Ir2RhSi2 (space group P-3m1) / r²SCAN / colour CIELAB (L*): 75 / colour CIELAB (a*): -1 / colour CIELAB (b*): 2 / colour CIELAB (C*): 3
Ti4RuIr3 (space group Fmmm) / r²SCAN / colour CIELAB (L*): 78 / colour CIELAB (a*): -2 / colour CIELAB (b*): -3 / colour CIELAB (C*): 3
Rh3Al (space group P63/mmc) / r²SCAN / colour CIELAB (L*): 86 / colour CIELAB (a*): 1 / colour CIELAB (b*): 7 / colour CIELAB (C*): 7
CoMn3Ta4 (space group Pmmm) / r²SCAN / colour CIELAB (L*): 80 / colour CIELAB (a*): 0.00 / colour CIELAB (b*): 0.00 / colour CIELAB (C*): 0.00
SnTa3B2 (space group P63/mmc) / r²SCAN / colour CIELAB (L*): 76 / colour CIELAB (a*): 0.00 / colour CIELAB (b*): 3 / colour CIELAB (C*): 3
Al4Pd4La3 (space group I-43m) / r²SCAN / colour CIELAB (L*): 78 / colour CIELAB (a*): 1 / colour CIELAB (b*): 7 / colour CIELAB (C*): 7
Ba2Pt3Zn (space group Pmm2) / r²SCAN / colour CIELAB (L*): 72 / colour CIELAB (a*): 0.00 / colour CIELAB (b*): -2 / colour CIELAB (C*): 2
InGa4 (space group I4/mmm) / r²SCAN / colour CIELAB (L*): 92 / colour CIELAB (a*): 0.00 / colour CIELAB (b*): -1 / colour CIELAB (C*): 1